Calculated properties

compound  space group  system  method  remark  result
MgCu2Sn2  C2/m  -  PBEsol  -  lowest optical phonon at the zone centre (negative if imaginary) 82.39 cm⁻¹
Rb2NaMgF6  Fm-3m  -  PET-MAD-S 1.6 (machine-learned potential)  -  volume 15 Å³/atom
Cu6MgAl  Fm-3m  -  r2SCAN  -  volume 12 Å³/atom
HgZn3STe3  R3m  -  PBEsol  -  energy of formation -0.4 eV/atom
TiPtCu4  F-43m  +3% shear strain between [110] and [001]  PET-OMat-S (machine-learned potential)  -  energy relative to the unstrained cell 2.193 meV/atom; shear stress 1.812 GPa
ScZrSi2Sb2  P4mm  -  PET-MAD-S 1.6 (machine-learned potential)  -  lowest optical phonon at the zone centre (negative if imaginary) 92.93 cm⁻¹
In5Al2P4As3  R3m  on the lattice of Ga5Al2P4As3  rev-vdW-DF2  -  computed band gap 0.7 eV
NaGeAs  R3m  -  PBEsol  -  lowest optical phonon at the zone centre (negative if imaginary) 100.4 cm⁻¹
TaW2MoP4  Amm2  -  r2SCAN  -  lattice constant a 3.221 Å; lattice constant b 6.509 Å; lattice constant c 11.26 Å; density 10.81 g/cm³; mean distance to the nearest neighbour 2.467 Å
CaPdH2  R-3m  -  PBEsol on HSE06 bands + SOC  doubtful  electron mobility at 300 K (mean over directions) 185.6 cm²/(V s); electron mobility at 300 K (in the basal plane) 252.7 cm²/(V s); electron mobility at 300 K (along c) 51.44 cm²/(V s)
NbO2  R3m  -  HISS  -  density of states within about 0.4 eV of the Fermi level 0.528 states/eV per atom
MgIn2S4  I-42m  -  PBEsol  without LO-TO splitting  top optical phonon 340 cm-1
CdHfO3  R-3  +0.8% biaxial strain in the (10-10) plane  PET-OMAD-S (machine-learned potential)  -  volume 13 Å³/atom
B2CS  I-42d  -  PET-OMat-S (machine-learned potential)  -  elastic constant C44 228.1 GPa; Poisson's ratio (Hill average) 0.133; longitudinal speed of sound in a polycrystal 12.71 km/s; transverse speed of sound in a polycrystal 8.274 km/s; elastic Debye temperature 1305 K
Cu2SiSe3  Imm2  -  r2SCAN  -  volume 21 Å³/atom
In2Ga6Se7S  P3m1  -  rVV10  doubtful: the gap is so narrow that the bands may be inverted  mean electron mass 0.06 m_e
Pd3Pt2AuIn6  Immm  -  HSE06  doubtful  energy of mixing from PdPtIn2 and PdAuIn2 in the Fm-3m structure -4.739 meV/atom
ScZr3  P-6m2  -  r2SCAN  -  resistivity times mean free path, ρλ (in the basal plane) 17.35 10⁻¹⁶ Ω m²; resistivity times mean free path, ρλ (along c) 31.95 10⁻¹⁶ Ω m²
InGaAl2Sb4  C2/m  -  r2SCAN  -  volume 25 Å³/atom
LaSc2H3At6  Cm  on the lattice of LaSc2F3At6  HSE06+D3(BJ)  -  lowest optical phonon at the zone centre (negative if imaginary) -30.98 cm⁻¹
Ag2PbSTe2  Cmc21  -  SCAN+rVV10  -  computed band gap 0.0 eV
NbZrN  P4/nmm  -  SevenNet-l3i5 (machine-learned potential)  -  volume 15 Å³/atom
Mo2IrNi  Pmmm  -  PBEsol+DMFT  -  largest lasting moment of a d shell in the paramagnet 0.117 μB; largest instantaneous moment of a d shell 1.756 μB; mass enhancement of the quasiparticles 1.215
NaLa2C3O9F  P-6m2  -  SevenNet-l3i5 (machine-learned potential)  -  lowest optical phonon at the zone centre (negative if imaginary) 69.91 cm⁻¹
ScZn2  P6/mmm  -1% biaxial strain in the (0001) plane  OFR2  -  volume 17 Å³/atom
RbInSnBr6  P312  -  PBEsol  -  volume 38 Å³/atom
Mg2AgAlTe4  I-42m  -  r2SCAN+rVV10  -  energy of formation -0.7 eV/atom
MgZnSe2  Cm  -  HSE06  -  volume 25 Å³/atom
CO2  Pnma  at 3 GPa  M06-2X  -  computed smallest direct gap 11.33 eV
MgPbSe2  P-3m1  -  r2SCAN  -  energy of formation -1.0 eV/atom
ZrVN2  P-6  -  PET-MAD-S 1.6 (machine-learned potential)  -  volume 11 Å³/atom
Zn2GeSiP4  I-4  on the lattice of Zn2GeSiAs4  r2SCAN  -  mean distance to the nearest neighbour 2.383 Å; mean distance from the P site to its 4 nearest neighbours 2.428 Å